First-principles data

lead zirconate titanate 50/50 (space group R3m), Ru in an interstitial position by HSE06 (remark: further charges may be stable) => emission FWHM at room temperature for hole capture in charge state +1 0.47 eV
Ca5Ag3 (space group I4/mcm), (001) face, top layer half a plane of Ag, then 2 Ca by r2SCAN => surface energy γ 0.6 J/m²
SrAu2O4 (space group I41/a), Sr vacancy by HSE06 (remark: further charges may be stable) => (1-/2-) defect level above the top of the valence band 0.99 eV, (1-/2-) defect level below the bottom of the conduction band 2.26 eV
Sr2Co2O5 (space group Cc), (010) surface, ending in 2 O over O, from the bulk band edges by HSE06 => ionization potential 6.3 eV